DFT results

| Formula | Symmetry | Case | Theory | Remark | Result |
|---|---|---|---|---|---|
| Cd$_{4}$SnSe$_{2}$Te$_{3}$ | No. 5 | - | r²SCAN | - | N(E) within ~0.4 eV of E$_{F}$ 0.147 states/eV per atom |
| GaB$_{4}$P$_{4}$Sb | No. 82 | Si-for-P substitution, 1 out of 16 | MS1 | doubtful: it includes the strain energy of another functional's geometry | substitution energy E$_{sub}$ 1.87 eV |